Pd2PtCoSi4 in Pm, -2% axial strain in the [010] direction | DFT (LDA) | average DOS within approximately ±0.2 eV of the Fermi level: 0.277 states/eV per atom
Ru2TaTi in P4/mmm, biaxial ε∥ = -2%, (110) plane | DFT (PBEsol) | average DOS within approximately ±0.2 eV of the Fermi level: 0.768 states/eV per atom | ⟨vF⟩: 3.301 10⁵ m/s | total energy per atom referenced to zero strain: 14.44 meV per atom | mean in-plane normal stress in the tension-positive convention: -7.540 GPa